Simulation summary

Q: What does DFT (r2SCAN) give for BiSc<sub>2</sub>SbO<sub>8</sub> [Immm, No. 71]?
A: The V/N is 12 Å³ per atom.